DFT results

4H-SiC [P6₃mc], point defect Mn_{Si}, 4H polytype, charge state -1, S = 2, at the quasi-cubic Si site, approximately Cs symmetry by PBEsol on HSE06 geometries => total spin-up minus spin-down population of the C atoms 0.29 electrons, total spin-up minus spin-down population of the Mn atoms 3.37 electrons, total spin-up minus spin-down population of the Si atoms 0.34 electrons